[DFT (PBEsol)] Sn3PtSe4S4 (C2/m): volume = 24.2 Å³/atom
[DFT (PBE)] GeSi5N8 (I-4), neutral Si monovacancy (site 1 of 2), 28-atom cell, from the pure elements: formation energy = 10.12 eV
[r2SCAN meta-GGA] ZrNbCN (R3m), neutral Nb monovacancy, 28-atom cell, from the pure elements: formation energy = 3.43 eV
[DFT (PBE)] CrMnTe2 (P-3m1), (10-10) surface plane, 7.1 Å film (remark: doubtful: it includes the strain energy of another functional's geometry): surface energy = 0.46 J/m2
[PBE+D3(BJ)] BiIn3O6 (R3): calculated widest gap near the Fermi level = 1.809 eV, calculated gap between filled and empty levels = 1.809 eV
[r2SCAN meta-GGA] TaWO4 (Cmmm), (010) surface plane, 10.6 Å film: surface energy = 1.67 J/m2
[DFT (PBEsol)] PtPdSi2 (Pmn2_1), (100) surface plane, 3.6 Å film: work function = 4.94 eV
[Stillinger-Weber (force field)] Cd4S3Se (Amm2): highest zone-centre vibration of the computed cell = 374.0 cm⁻¹
[DFT (PBEsol)] Sr2ZrTiO6 (I4/m), (100) surface plane, 11.2 Å film: ionization potential = 6.17 eV
[DFT (PBEsol)] InAl5N6 (P3m1), Mg substitutional on In, 1 in 4: lattice constant a = 3.141 Å, lattice constant c = 15.63 Å, mean distance from the doped site to its 4 nearest neighbours = 2.019 Å, change in volume per atom = -1.155 %
[RPBE] alpha-W: density of states within about 0.2 eV of the Fermi level = 0.444 states/eV per atom, mean Fermi velocity = 8.026 10⁵ m/s
[DFT-LDA] AlIn3Ga2N6 (P1): calculated band gap = 0.81 eV
[PET-OMat-S (machine-learned potential)] MgHg3ZnTe5 (Imm2), (100) surface plane, 6.8 Å film: surface energy = 0.18 J/m2
[r2SCAN meta-GGA] Ba2ZrTiO6 (Fm-3m), neutral Ba vacancy, 40-atom cell, from the pure elements: formation energy = 9.69 eV
[DFT (PBEsol)] Co2NiSi6 (Immm), (100) surface plane, 5.7 Å film: mean distance to the nearest neighbour = 2.286 Å, distance between the film's outermost nuclei = 3.781 Å, shortest distance between two atoms = 2.276 Å
[SevenNet-l3i5+D3(BJ) (machine-learned potential)] Cd2BrCl3 (Fmm2): formation energy = -1.08 eV/atom
[HSE06 hybrid DFT] GeSi2N4 (I-42d), neutral N monovacancy, 28-atom cell: calculated widest gap near the Fermi level = 1.389 eV, calculated gap between filled and empty levels = 0.827 eV, net spin moment of the cell = 1 μB, largest spin moment on one atom = 0.101 μB
[DFT (PBE)] AlGaN2 (P3m1), (11-20) surface, 6.3 Å film: surface energy = 1.88 J/m2
[PW91] Ti4Pt4Ge3Si (Amm2), Sc substitutional on Ti (site 2 of 3), 1 in 8 (remark: doubtful: it includes the strain energy of another functional's geometry): substitution energy = -0.16 eV
[DFT (PBEsol)] Hf2SSe3 (P3m1), As substitutional on S, 1 in 4 (remark: doubtful: it includes the strain energy of another functional's geometry): substitution energy = 2.54 eV
[PET-OMat-S (machine-learned potential)] L1₁-ordered PtCu, neutral Cu monovacancy, 32-atom cell, Cu-rich: formation energy = 1.11 eV
[Stillinger-Weber (force field)] Zn2SSe (Pmc2_1): volume = 21.5 Å³/atom
[r2SCAN meta-GGA] Ga3As2Sb (P3m1): lattice constant a = 4.121 Å, lattice constant c = 20.21 Å
[PET-OMat-S (machine-learned potential)] PtNiCu2 (C2/m): bulk modulus = 183 GPa